Computed values

With DFT (r2SCAN), we obtain for the (150) surface of Ti2ZnN in Cmcm, #63 a surface energy of 1.78 J m⁻².
Calculations on the (101) surface of ScPdGa in Pnma, #62 with DFT (r2SCAN) yield a surface energy of 1.31 J m⁻².